[r2SCAN] YMnFe4 in F-43m, (110) surface: work function = 3.58 eV
[r2SCAN] Rh3Sn2Si in P-62m, (0001) surface: work function = 4.57 eV
[r2SCAN] Mn2FeAg3 in P4/nmm, (001) surface: work function = 4.15 eV
[PBEsol] Fe6Be3Ga2Si5 in P4/mmm, (110) surface: work function = 4.77 eV
[r2SCAN] Ni2Pt in Immm, (011) surface: work function = 4.65 eV
[r2SCAN] ThGe in Fm-3m, (100) surface: work function = 3.89 eV
[r²SCAN+rVV10] Hf2N (dihafnium nitride) in R-3m, (10-14) surface: work function = 3.62 eV
[r2SCAN] HfTi4Mo3 in R-3m, (01-18) surface: work function = 4.33 eV
[r2SCAN] Pd5Cd2In2 in I4/mmm, (110) surface: work function = 4.55 eV
[LDA] AcSn3 in Pm-3m, (111) surface: work function = 3.69 eV
[r2SCAN] Na8CaPd in Cmcm, (101) surface: work function = 2.90 eV
[r2SCAN] IrBe in P-6m2, (11-23) surface: work function = 4.94 eV
[r2SCAN] Mn3Ni2Zn in P-3m1, (10-13) surface: work function = 4.31 eV
[r2SCAN] bcc mercury, (321) surface: work function = 4.33 eV; vs expt.: Hg (solid, R-3m): work function = 4.43 eV (polycrystal, 173 K)
[r²SCAN+rVV10] Cu2ZnS6 in Pnnm, (100) surface: work function = 5.31 eV
[r2SCAN] Ca2Rh3In in P63/mmc, (0001) surface: work function = 2.89 eV
[r2SCAN] LiNi2Sn in Fm-3m, (110) surface, no spin: work function = 4.17 eV
[r2SCAN] MgZn2-type ZrRu2, (11-20) surface: work function = 4.24 eV
[r2SCAN] NaBC in P63/mmc, (0001) surface: work function = 2.98 eV
[r2SCAN] SrNi2Ge in P63/mmc, (0001) surface, no spin: work function = 2.38 eV
[r²SCAN+rVV10] LiSrB2 in I4/mmm, (001) surface: work function = 3.59 eV
[r²SCAN+rVV10] NdHf3S6 in I41/amd, (001) surface: work function = 4.17 eV
[r²SCAN+rVV10] ZnGaAl2 in P4/mmm, (101) surface: work function = 4.15 eV
[r2SCAN] Nb3MoB8 in P6/mmm, (20-21) surface: work function = 4.46 eV
[r2SCAN] MoNiB2 in Pnma, (210) surface, no spin: work function = 4.85 eV
[r2SCAN] YCuGaSi in Cmcm, (150) surface: work function = 4.15 eV
[r2SCAN] CsCl-type TaMo, (210) surface: work function = 4.06 eV
[r2SCAN] V2BeSi3 in C2221, (101) surface: work function = 4.53 eV
[r2SCAN] PtBe2 in I4/mmm, (001) surface: work function = 3.49 eV
[PBEsol] CoNi2Si6 in C2/c, (101) surface, no spin: work function = 4.93 eV
[r2SCAN] TiB12 in Fm-3m, (331) surface: work function = 4.50 eV
[r²SCAN+rVV10] BiSn3Te2 in P-3m1, (10-14) surface: work function = 4.31 eV